First-principles data

Calculations on the gas-phase ion-pair formation e⁻ + ZnMe(tBu) → ZnMe⁻ + tBu⁺ + e⁻ with PBE0-D3(BJ)//ωB97X-D3(BJ) (remark: not checked against measurements) yield a thermodynamic threshold (T = 0 K) of 8.36 eV.

Calculations on the gas-phase DEA channel ScCl3(PH3) + e⁻ → ScCl3⁻ + PH3 with r²SCAN-D4//ωB97X-D3(BJ) (remark: not checked against measurements) yield a thermodynamic threshold (T = 0 K) of -0.93 eV.

With r²SCAN-D4//ωB97X-D3(BJ), we obtain for the reaction InH2(NH2)(g) + e⁻ → InH(NH2)(g) + H⁻(g) (remark: not checked against measurements) a thermodynamic threshold (T = 0 K) of 2.26 eV.

Calculations on the gas-phase dissociative ionization e⁻ + CrCp → Cr + Cp⁺ + 2 e⁻ with B2GP-PLYP-D3(BJ)//ωB97X-D3(BJ) (remark: not checked against measurements) yield a thermodynamic threshold (T = 0 K) of 10.70 eV.

With PBE0-D3(BJ)//ωB97X-D3(BJ), we obtain for the gas-phase dissociative electron attachment e⁻ + AlCl2(SMe) → AlCl2⁻ + SMe (remark: not checked against measurements) a thermodynamic threshold (T = 0 K) of 1.42 eV.

With r²SCAN-D4//ωB97X-D3(BJ), we obtain for the gas-phase dissociative ionization e⁻ + SnH2(OMe2) → SnH(OMe2)⁺ + H + 2 e⁻ (remark: not checked against measurements) a thermodynamic threshold (T = 0 K) of 8.77 eV.

With B2GP-PLYP-D3(BJ)//ωB97X-D3(BJ), we obtain for the gas-phase DEA channel SiH2(AsH3) + e⁻ → SiH2⁻ + AsH3 (remark: not checked against measurements) a thermodynamic threshold (T = 0 K) of -0.20 eV.

Calculations on the gas-phase dissociative electron attachment e⁻ + SiMe3(Me-amd) → SiMe3 + Me-amd⁻ (Me-amd: N,N'-dimethylacetamidinato) with PBE0-D3(BJ)//ωB97X-D3(BJ) (remark: not checked against measurements) yield a thermodynamic threshold (T = 0 K) of 2.31 eV.

With r²SCAN-D4//ωB97X-D3(BJ), we obtain for the gas-phase ion-pair formation e⁻ + SiHBr2 → SiHBr⁺ + Br⁻ + e⁻ (remark: not checked against measurements) a thermodynamic threshold (T = 0 K) of 8.43 eV.

Calculations on the gas-phase dissociative electron attachment e⁻ + AsMe2(NHMe) → AsMe2⁻ + NHMe with CCSD(T)//ωB97X-D3(BJ) (remark: not checked against measurements) yield a thermodynamic threshold (T = 0 K) of 2.01 eV.

With PBE0-D3(BJ)//ωB97X-D3(BJ), we obtain for the gas-phase ion-pair formation e⁻ + MoCpCl2 → MoCl2⁻ + Cp⁺ + e⁻ (remark: not checked against measurements) a thermodynamic threshold (T = 0 K) of 9.61 eV.

With ωB97M-V//ωB97X-D3(BJ), we obtain for F⁻ formation from gaseous TaF(NH2) by electron-induced ion-pair dissociation, leaving Ta(NH2)⁺ (remark: not checked against measurements; a ground state's spin is unsure) a thermodynamic threshold (T = 0 K) of 10.22 eV.